First-principles data

When ordered Cs0.5Li2.5Bi (P3m1, #156) is calculated with optB88-vdW, the ΔE_f is -0.54 eV atom⁻¹.

When GaAl3AsSb3 (Amm2) is calculated with HSE06 (remark: without LO-TO splitting), the highest Γ-point phonon frequency is 355 cm-1.

We ran PBEsol on ZrPdNiSn (F-43m) and found that its atomic volume is 16.4 Å3/atom.

When SrPd2As2 (I4/mmm) is calculated with PBEsol, the ΔE_f is -0.80 eV atom⁻¹.

When Cu2CdIn2Se5 (Cm) is calculated with HSE06, the computed VBM–CBM gap is 0.63 eV.

When ScAuO2 (R-3m) is calculated with SCAN+rVV10, the harmonic mean of the directional hole effective masses is 0.347 m0.

We ran r2SCAN+SOC on TaCrSiC3 (P3m1) and found that its N(E) within ~0.2 eV of E_F is 0.345 states/eV per atom, its maximum local spin moment is 2.315 μB and its largest orbital moment magnitude on any atom is 0.006 μB.

We ran DD-RSH-CAM on Cu2LiCsBr4 (I222, #23) (-0.5% uniaxial strain along [100]) (remark: doubtful: the differences between the cells may be largely numerical noise or rounding) and found that its computed min. direct gap is 6.506 eV.

We ran WC on Hf2CuAs3 (P-4m2, #115) and found that its N(E) within ~0.2 eV of E_F is 0.381 states/eV per atom.

When V2Ag2MgBaO8 (P-3, #147) (+0.75% uniaxial strain along [1-100]) is calculated with PET-OMAD-S (machine-learned potential), the ΔE vs. the undeformed cell is 0.211 meV per atom and the uniaxial stress (+ tensile, − compressive) is 0.674 GPa.

We ran LDA on NbPt3 (Pm-3m) (-0.5% biaxial strain in the (001) plane) and found that its N(E) within ~0.2 eV of E_F is 1.363 states/eV per atom and its average Fermi velocity is 2.362 10⁵ m/s.

We ran PBEsol on In2BP3 (I-4m2, #119) (remark: without LO-TO splitting) and found that its highest Γ-point phonon frequency is 603 cm-1.